1. AsGa, pair made of a substitutional S impurity at the As site and a substitutional O impurity at the As site, q = +1, S = 1/2, approximate Cs symmetry: HSE (remark: this charge is never the stable one) net spin on all the As atoms 0.29 electrons, net spin on all the Ga atoms 0.57 electrons, net spin on all the O atoms 0.08 electrons, net spin on all the S atoms 0.06 electrons